| Compound | System | Method | Remark | Result |
|---|---|---|---|---|
| Re_2/m-HfO2(-111) (clean surface) | best structure from the search, no reaction with the substrate | rev-vdW-DF2 | the same calculation in r2SCAN+rVV10 missed its lab check; rests on an intact structure that is metastable against reacting with the surface | average adatom–adatom binding energy per atom of the cluster, isolated-adatom reference (positive = attractive) 1.61 eV; E_(N−1) + E1 − EN (adsorbed clusters and isolated adatom) 3.23 eV; formation energy per atom with respect to bulk metal 4.28 eV; Eb/n relative to isolated gas-phase atoms (positive = bound) 3.80 eV |
| hexagonal La2O3 | Fe at the La position, charge +3, spin 2, about C1 symmetry, nucleus: O with 1 Fe at 1.71 Å and 3 La at 2.63 to 2.87 Å, 1.71 Å from the atom with the most spin | DD-PBE0 on HSE06 geometries | this charge is never the stable one; a lower, rearranged state exists | ¹⁷O Fermi contact term -9.10 MHz; uniaxial hyperfine constant b of the oxygen-17 nucleus (A∥ = a + 2b) 8.56 MHz; eQV_zz/h at the ¹⁷O nucleus -6.02 MHz; Voronoi spin population of the atom 0.149 electrons |
| Ag(111) at zero adsorbate coverage | etch step CCl4(g) → CCl3 (on 1 Ag) + Cl (on 3 Ag) (CCl4 breaking its C-Cl bond), 1.15 nm² surface cell | r2SCAN+rVV10 | - | QTAIM charge of the reacting Ag atom in the transition state 0.06 e; QTAIM charge of the reacting C atom in the transition state 0.46 e; QTAIM charge of the reacting Cl atom in the transition state -0.32 e |
| ZrSiO4 in non-crystalline form | one Kr atom, deepest energy well in a single cell, centered 2.37 Å from the closest atom of the undisturbed matrix, with a closest contact of 2.79 Å between Kr and O | r2SCAN+rVV10 | not checked against measurements; a learned potential made the glass | solution energy (relative to the free gas, negative if bound) 0.55 eV; ZPE correction to the solution energy 0.02 eV |
| gas-phase reaction SiF4 + CH3CH(CH3)OH → SiF3OCH(CH3)2 + HF | - | CCSD(T)//ωB97X-D3(BJ) | the same calculation in ωB97M-V missed its lab check on activation energies | ΔH‡(298 K) relative to separated reactants on the singlet surface 79.8 kJ mol⁻¹ |
| free sheet of graphene | one impact of a neutral 15 eV Ar atom, at normal incidence, lateral offsets 1.10 Å and 1.11 Å from two C atoms at the top, surface at 0 K | r2SCAN molecular dynamics | not checked against measurements; one trajectory, not a mean | final count N_broken of broken slab bonds 0.00 |
| reaction of adsorbed MoBr4 with adsorbed Si to give adsorbed MoBr3 and adsorbed SiBr on Mo(110) pre-covered with 10.7 Si atoms per nm² | surface cell area 1.12 nm² | optB88-vdW//rev-vdW-DF2 | the same calculation in rev-vdW-DF2 missed its lab check on clean surfaces' barriers; an adsorbed state may be short-lived | barrier height from the separately adsorbed reactants 0.35 eV |
| a-InGaO (In:Ga = 2:1) | O atom (bonded to 3 In at 2.02 to 2.15 Å), quenched, defect-free, sample ID 5 | r2SCAN with semicore states | such values missed their lab check; a learned potential made the glass | C_Q (e²qQ/h) of ¹⁷O 5.04 MHz |
| a-HfO2/a-InGaZnO4 stack | O atom (bonded to 2 Ga at 1.84 to 1.88 Å and 1 In at 2.07 Å; 4.5 Å from the defect's centre; 4.3 Å into the amorphous InGaZnO4 from the other interface) at an O vacancy (charge +2; 6.5 Å into the amorphous InGaZnO4 from the interface) in a stack | PBEsol ΔSCF on HSE06 geometries | atoms' shifts narrowly missed their lab check; one small model of the interface | O 1s CLS vs. the same atom with the defect absent 0.43 eV; initial-state contribution to the O 1s core-level shift relative to the same atom without the defect 0.12 eV; contribution of final-state screening to the oxygen 1s XPS shift compared with the same atom without the defect 0.31 eV |
| sphalerite ZnTe | H at the Te position, defect charge +1, off-center H resembling an interstitial next to a vacancy, scattering by free carriers excluded, 1e20 defects per cm³ | PBEsol (partly with r2SCAN force constants) + T-matrix and Boltzmann transport | the same calculation in r2SCAN missed its lab check on dopants that give free carriers; the defect's scattering is probably a little low | lattice contribution to the thermal conductivity at 200 K 8.94 W m-1 K-1; lattice contribution to the thermal conductivity at 400 K 5.80 W m-1 K-1; lattice contribution to the thermal conductivity at 600 K 4.32 W m-1 K-1 |
| interstitial Fe near the interface of Si4O5N2 on Si(001) | 0.2 Å into the Si from interface 2, bonded to 1 N + 4 Si at charge +2, bonded to 1 N + 5 Si at charge -1 | DFT-HSE06 | one site in one model; this method missed its lab check | isotropic part of the 57Fe hyperfine tensor at the atom with the largest spin, charge state -1 -11.6 MHz |
| amorphous In-Ga-Zn-O (In:Ga:Zn = 1:4:1) | O atom (neighbours Ga at 1.83 Å (which has 4 O), Zn at 1.95 Å (4 O), Ga at 1.96 Å (3 O); 2.96 Å from the defect) at an O vacancy with one H 2.0 Å away (charge -1; as H on metal; the missing O was bonded to 1 In and 2 Ga; the metals nearest to the vacant site are Ga at 1.5 Å, In at 1.6 Å, Ga at 2.3 Å, Ga at 3.3 Å and Zn at 3.6 Å) | LAK ΔSCF on r2SCAN geometries | not checked against measurements; a learned potential made the glass; metals trap two of the electrons, and in HSE06 such forms are almost never as stable as charge +1; without the cell's charged background, about 0.2 eV higher per unit of positive charge | O 1s core-level shift (CLS) from the mean O binding energy in the pristine film 0.27 eV |
| bare (111)-oriented Al | band of the rock of CH3 bonded to N (mixed with the antisymmetric deformation of CH3 bonded to N; the highest in wavenumber of 3 such; 4 modes per cell) at the reacting site after the step Hf(NMe2)4 → Hf(NMe2)3* + NMe2*, cell area 1.1 nm² | rev-vdW-DF2 | not checked against measurements; the product may have lower forms | infrared intensity per cell for polarization perpendicular to the surface 11 km/mol |
| a CuInP2S6-type monolayer of CuBiP2S6 | in a form with the mobile ion in the middle plane, moved towards the other metal, on the polar form's lattice | DFT-PBEsol | not checked against measurements | total-energy difference E_tot − E_tot(polar) 143.79 meV per 10-atom cell |
| AlN(10-10) whose top Al and N atoms carry one OH and one H respectively, after Br has displaced 4.3 OH per nm² | reaction OH(surface) + HBr(g) → Br(surface) + H2O(g), 0.93 nm² surface cell | HSE06//r2SCAN+rVV10 | not checked against measurements; the starting surface has a lower form | mean reaction energy between zero coverage and this coverage 0.02 eV; mean energy change of the reaction on going from 2.2 nm⁻² to this coverage 0.15 eV |
| amorphous In-Ga-Zn-O (In:Ga:Zn = 2:3:1) | H atom (neighbours Ga at 1.57 Å (which has 3 O); nearest O at 2.49 and 2.64 Å) at an O vacancy with one H 6.0 Å away (charge 0; as H on metal; the missing O was bonded to 1 In and 2 Ga; the metals nearest to the vacant site are In at 2.0 Å, Zn at 2.2 Å, Ga at 2.5 Å, Ga at 3.0 Å and In at 3.1 Å) | HSE06 on r2SCAN geometries | a learned potential made the glass; this form is never the stable one in HSE06 | l = 0 component of the spin population in the atom's PAW augmentation sphere 0.001 electrons |